{"compound": "reaction MoCpN(CO)2* → MoN(CO)2* + (Cp)* on Mo(110)", "method": "harmonic transition-state theory on rev-vdW-DF2", "remark": "this method missed its lab check on barriers; only an estimate, as no saddle converged", "log10 of the forward rate constant in s⁻¹ at 200 °C": -10.0, "log10 of the forward rate constant in s⁻¹ at 300 °C": -5.9, "log10 of the forward rate constant in s⁻¹ at 400 °C": -3.0, "log10 kb (s⁻¹ per site, unit coverages) at 300 °C": -1.4}
{"compound": "reaction Ru(dmpd)2* + H* → Ru(dmpd)* + Hdmpd* on Ru(0001) precovered with 10.1 H per nm²", "system": "1.59 nm² cell, Hdmpd: 2,4-dimethyl-1,3-pentadiene, dmpd: 2,4-dimethylpentadienyl", "method": "harmonic transition-state theory on rev-vdW-DF2", "remark": "this method missed its lab check on clean surfaces' barriers; the search may have missed a lower arrangement of the layer; the path may rise further; the barrier may be too low, as DFT didn't follow the whole path; a lower path may have been missed; only an estimate, as no saddle converged; may be too fast, as any rise to the separated fragments isn't counted", "log10 of the forward reaction rate per site in s⁻¹ at unit coverages and 200 °C": -0.6, "log10 of the forward reaction rate per site in s⁻¹ at unit coverages and 300 °C": 1.9, "log10 of the forward reaction rate per site in s⁻¹ at unit coverages and 400 °C": 3.8}
{"compound": "Al(CH3)2_ads + RhCl(CO)2_ads → Al(CH3)2Cl_ads + Rh(CO)2_ads over Rh(211)", "method": "harmonic transition-state theory on r2SCAN+rVV10//rev-vdW-DF2", "remark": "the same calculation in rev-vdW-DF2 missed its lab check on barriers; the barrier may be far too high, as the path may not begin at the reactant's lowest pose; only an estimate, as no saddle converged; the slab's lower magnetic state isn't used; further bonds break past the saddle", "log10 of the forward reaction rate per site in s⁻¹ at unit coverages and 200 °C": -3.5, "log10 of the forward reaction rate per site in s⁻¹ at unit coverages and 300 °C": -0.5, "log10 of the forward reaction rate per site in s⁻¹ at unit coverages and 400 °C": 1.6, "log10 kb (s⁻¹ per site, unit coverages) at 300 °C": 0.0}